Simulation summary

[PBEsol] potassium aluminum hydride K2AlH5 [P4/mmm]: elastic constant C13 = 11.18 GPa, elastic constant C33 = 67.07 GPa, elastic constant C44 = 16.79 GPa, Poisson's ratio (Hill average) = 0.206, longitudinal speed of sound in a polycrystal = 5.304 km/s, transverse speed of sound in a polycrystal = 3.228 km/s
[PBEsol] intermetallic WRhCu2 [P4/mmm]: elastic constant C13 = 214.0 GPa, elastic constant C33 = 235.2 GPa, elastic constant C44 = 103.4 GPa, Drude plasma energy (mean over directions) = 5.093 eV, Drude plasma energy (in the basal plane) = 5.633 eV, Drude plasma energy (along c) = 3.788 eV
[PBEsol] ScCuMnGe2 [I-4m2]: elastic constant C13 = 87.44 GPa, elastic constant C33 = 200.9 GPa, elastic constant C44 = 46.06 GPa, largest spin moment on one atom = 2.547 μB, Poisson's ratio (Hill average) = 0.321, longitudinal speed of sound in a polycrystal = 5.111 km/s
[PBEsol] intermetallic HfTi2Ru [P4/mmm]: elastic constant C13 = 98.27 GPa, elastic constant C33 = 214.0 GPa, elastic constant C44 = 74.48 GPa, Drude plasma energy (mean over directions) = 4.598 eV, Drude plasma energy (in the basal plane) = 4.922 eV, Drude plasma energy (along c) = 3.872 eV
[BEEF-vdW] sodium aluminum telluride NaAlTe2 [P-3m1]: elastic constant C13 = 16.69 GPa, elastic constant C33 = 59.12 GPa, elastic constant C44 = 16.69 GPa, Poisson's ratio (Hill average) = 0.266, longitudinal speed of sound in a polycrystal = 3.707 km/s, transverse speed of sound in a polycrystal = 2.094 km/s
[PBEsol] MgAuCu2 [I-4m2]: elastic constant C13 = 109.1 GPa, elastic constant C33 = 158.1 GPa, elastic constant C44 = 63.71 GPa, Drude plasma energy (mean over directions) = 8.122 eV, Drude plasma energy (in the basal plane) = 7.932 eV, Drude plasma energy (along c) = 8.489 eV
[HSE06] Mg2SnSiAs4 [I-4]: elastic constant C13 = 47.97 GPa, elastic constant C33 = 76.18 GPa, elastic constant C44 = 39.98 GPa, Poisson's ratio (Hill average) = 0.292, longitudinal speed of sound in a polycrystal = 4.911 km/s, transverse speed of sound in a polycrystal = 2.661 km/s
[HSE06] intermetallic HfPt2Ag [I4/mmm]: elastic constant C13 = 166.1 GPa, elastic constant C33 = 313.3 GPa, elastic constant C44 = 112.0 GPa, Poisson's ratio (Hill average) = 0.310, longitudinal speed of sound in a polycrystal = 4.334 km/s, transverse speed of sound in a polycrystal = 2.272 km/s
[PBEsol] WRuAl [I4mm]: elastic constant C13 = 197.2 GPa, elastic constant C33 = 305.6 GPa, elastic constant C44 = 169.4 GPa, Drude plasma energy (mean over directions) = 4.701 eV, Drude plasma energy (in the basal plane) = 4.603 eV, Drude plasma energy (along c) = 4.890 eV
[PBEsol] TiSi2C3 [P3m1]: elastic constant C13 = 91.39 GPa, elastic constant C33 = 422.0 GPa, elastic constant C44 = 32.80 GPa, Poisson's ratio (Hill average) = 0.321, longitudinal speed of sound in a polycrystal = 9.406 km/s, transverse speed of sound in a polycrystal = 4.827 km/s
[PBEsol] magnesium mercury zinc sulfide Mg2Hg3Zn3S8 [P3m1]: elastic constant C13 = 46.13 GPa, elastic constant C33 = 115.4 GPa, elastic constant C44 = 16.61 GPa, Poisson's ratio (Hill average) = 0.358, longitudinal speed of sound in a polycrystal = 4.201 km/s, transverse speed of sound in a polycrystal = 1.974 km/s
[PBEsol] SrCaRhGa [R3m]: elastic constant C13 = 14.50 GPa, elastic constant C33 = 27.57 GPa, elastic constant C44 = 6.48 GPa, Drude plasma energy (mean over directions) = 3.881 eV, Drude plasma energy (in the basal plane) = 4.078 eV, Drude plasma energy (along c) = 3.453 eV
[PBEsol] intermetallic TiPtRu2 [P4/mmm]: elastic constant C13 = 217.6 GPa, elastic constant C33 = 391.8 GPa, elastic constant C44 = 204.4 GPa, Drude plasma energy (mean over directions) = 6.434 eV, Drude plasma energy (in the basal plane) = 6.546 eV, Drude plasma energy (along c) = 6.205 eV
[HSE06] BaCaOTe [P63mc]: elastic constant C13 = 30.10 GPa, elastic constant C33 = 60.03 GPa, elastic constant C44 = 22.69 GPa, Poisson's ratio (Hill average) = 0.321, longitudinal speed of sound in a polycrystal = 3.707 km/s, transverse speed of sound in a polycrystal = 1.905 km/s
[PBEsol] Co4Zn [I4/m]: elastic constant C13 = 178.5 GPa, elastic constant C33 = 269.0 GPa, elastic constant C44 = 132.8 GPa, largest spin moment on one atom = 1.539 μB, Poisson's ratio (Hill average) = 0.319, longitudinal speed of sound in a polycrystal = 5.931 km/s
[PBEsol] intermetallic Ti2TaSn [P4/mmm]: elastic constant C13 = 96.46 GPa, elastic constant C33 = 220.6 GPa, elastic constant C44 = 89.33 GPa, Drude plasma energy (mean over directions) = 3.863 eV, Drude plasma energy (in the basal plane) = 3.931 eV, Drude plasma energy (along c) = 3.723 eV
[LDA] Cd4S2SeTe [I-4]: elastic constant C13 = 50.51 GPa, elastic constant C33 = 69.93 GPa, elastic constant C44 = 24.73 GPa, Poisson's ratio (Hill average) = 0.364, longitudinal speed of sound in a polycrystal = 3.808 km/s, transverse speed of sound in a polycrystal = 1.760 km/s
[HISS] yttrium silver phosphide YAgP [P-6m2]: elastic constant C13 = 44.18 GPa, elastic constant C33 = 146.1 GPa, elastic constant C44 = 54.66 GPa, Poisson's ratio (Hill average) = 0.333, longitudinal speed of sound in a polycrystal = 4.880 km/s, transverse speed of sound in a polycrystal = 2.444 km/s
[PBEsol+D3] In3GaSe2S2 [R3m]: elastic constant C13 = 21.52 GPa, elastic constant C33 = 54.00 GPa, elastic constant C44 = 17.52 GPa, Poisson's ratio (Hill average) = 0.272
[LDA] Sr3S2Se [P-3m1]: elastic constant C13 = 38.73 GPa, elastic constant C33 = 88.93 GPa, elastic constant C44 = 46.20 GPa, Poisson's ratio (Hill average) = 0.239, longitudinal speed of sound in a polycrystal = 4.927 km/s, transverse speed of sound in a polycrystal = 2.885 km/s
[PBEsol+SOC] Na3ClBr2 [P-3m1]: elastic constant C13 = 15.95 GPa, elastic constant C33 = 36.10 GPa, elastic constant C44 = 15.94 GPa, Poisson's ratio (Hill average) = 0.260, longitudinal speed of sound in a polycrystal = 3.676 km/s, transverse speed of sound in a polycrystal = 2.094 km/s
[HISS] intermetallic Y2ZnIn [P4/mmm]: elastic constant C13 = 49.15 GPa, elastic constant C33 = 97.26 GPa, elastic constant C44 = 62.42 GPa, Poisson's ratio (Hill average) = 0.232, longitudinal speed of sound in a polycrystal = 4.457 km/s, transverse speed of sound in a polycrystal = 2.632 km/s
[LDA+U] Cu3VS3Te [R3m]: elastic constant C13 = 33.78 GPa, elastic constant C33 = 72.82 GPa, elastic constant C44 = 32.60 GPa, Poisson's ratio (Hill average) = 0.262, longitudinal speed of sound in a polycrystal = 4.106 km/s, transverse speed of sound in a polycrystal = 2.331 km/s
[HISS] francium indium selenide FrInSe2 [R-3m]: elastic constant C13 = 24.43 GPa, elastic constant C33 = 81.55 GPa, elastic constant C44 = 19.62 GPa, Poisson's ratio (Hill average) = 0.311, longitudinal speed of sound in a polycrystal = 3.134 km/s, transverse speed of sound in a polycrystal = 1.640 km/s
[PBEsol] silver indium bismuth chloride Ag2InBiCl6 [R3]: elastic constant C13 = 25.52 GPa, elastic constant C33 = 33.70 GPa, elastic constant C44 = 4.15 GPa, Poisson's ratio (Hill average) = 0.436, longitudinal speed of sound in a polycrystal = 2.732 km/s, transverse speed of sound in a polycrystal = 0.920 km/s
[PBEsol] indium gallium phosphide InGa5P6 [P31m]: elastic constant C13 = 36.71 GPa, elastic constant C33 = 176.8 GPa, elastic constant C44 = 39.06 GPa, Poisson's ratio (Hill average) = 0.254, Vickers hardness (empirical estimate) = 7.217 GPa, longitudinal speed of sound in a polycrystal = 5.806 km/s
[PBEsol] intermetallic TaRhNiCu [I-4m2]: elastic constant C13 = 206.6 GPa, elastic constant C33 = 346.8 GPa, elastic constant C44 = 119.4 GPa, Poisson's ratio (Hill average) = 0.334, longitudinal speed of sound in a polycrystal = 5.314 km/s, transverse speed of sound in a polycrystal = 2.656 km/s
[PBEsol] intermetallic CrRh [P4/mmm]: elastic constant C13 = 195.6 GPa, elastic constant C33 = 474.6 GPa, elastic constant C44 = 203.9 GPa, Poisson's ratio (Hill average) = 0.260, longitudinal speed of sound in a polycrystal = 7.050 km/s, transverse speed of sound in a polycrystal = 4.015 km/s
[PBEsol] Rb4TlF5 [I4]: elastic constant C13 = 15.39 GPa, elastic constant C33 = 51.24 GPa, elastic constant C44 = 10.07 GPa, Poisson's ratio (Hill average) = 0.297, longitudinal speed of sound in a polycrystal = 3.106 km/s, transverse speed of sound in a polycrystal = 1.670 km/s
[PBEsol] yttrium ruthenium silicide YRuSi [P-6m2]: elastic constant C13 = 105.8 GPa, elastic constant C33 = 78.74 GPa, elastic constant C44 = 46.52 GPa, Drude plasma energy (mean over directions) = 4.257 eV, Drude plasma energy (in the basal plane) = 4.397 eV, Drude plasma energy (along c) = 3.961 eV
[PBEsol] calcium magnesium phosphide CaMg5P4 [P-3m1]: elastic constant C13 = 31.88 GPa, elastic constant C33 = 101.7 GPa, elastic constant C44 = 38.97 GPa, Poisson's ratio (Hill average) = 0.259, longitudinal speed of sound in a polycrystal = 6.839 km/s, transverse speed of sound in a polycrystal = 3.898 km/s
[PBEsol] B4CO4 [I-4]: elastic constant C13 = 140.7 GPa, elastic constant C33 = 460.8 GPa, elastic constant C44 = 279.2 GPa, Poisson's ratio (Hill average) = 0.166, longitudinal speed of sound in a polycrystal = 12.95 km/s, transverse speed of sound in a polycrystal = 8.195 km/s